| crystal | space group | case | theory | remark | substitution energy [eV] |
|---|---|---|---|---|---|
| PtSSe | C2/m, No. 12 | Sb atom occupying a S lattice site, 1 out of 12 | PBE | doubtful: it includes the strain energy of another functional's geometry | 0.26 |